Calculations on Sr2MgMoO6 (P-1) with DFT (PBEsol) (remark: without LO-TO splitting) yield a highest-frequency Γ mode without LO–TO splitting of 807 cm-1.

Calculations on YSc<sub>2</sub>InN<sub>4</sub> (I-4m2) with MACE-MPA-0 (machine-learned potential) (remark: without LO-TO splitting) yield a highest-frequency Γ mode without LO–TO splitting of 492 cm-1.